formula & space group & method & result \\
\hline
Ba2MgBi2F2 & #129 & r2SCAN+rVV10 & contrast of the reflectance between polarisations at 555 nm 10 points \\
HgCdTe2 & F-43m & r2SCAN+rVV10 & formation energy -0.34 eV/atom \\